Computed values

monoclinic AlNaP (C2/m) by DFT-r2SCAN -> abs(CQ) for Al 8.57 MHz, highest Al NQR frequency 2.51 MHz, EFG tensor eigenvalue Vzz for P -1.08 ×10²¹ V/m², P-site field-gradient asymmetry parameter 0.37
hexagonal HgSe (P6_3/m) by r²SCAN+rVV10 -> solar absorptance at zero transmittance 75 %, visible light transmittance of a 10 nm film 63 %, width of the hyperbolic region 0.00 eV, interband ε2 averaged over 800–2500 nm 2.1
Sr2Ca3Pt2 (C2/m) by DFT-r2SCAN -> imaginary dielectric function ε2 (interband only) at 0.5 eV 59, imaginary dielectric function ε2 (interband only) at 0.75 eV 49, imaginary dielectric function ε2 (interband only) at 1 eV 30, imaginary dielectric function ε2 (interband only) at 1.25 eV 24, imaginary dielectric function ε2 (interband only) at 1.5 eV 18, imaginary dielectric function ε2 (interband only) at 2 eV 10
cubic LaMgScY (F-43m) by DFT-r2SCAN -> occupation n_3d per Sc atom 1.6, DOS-weighted average of E − EF over occupied Sc 3d states -0.89 eV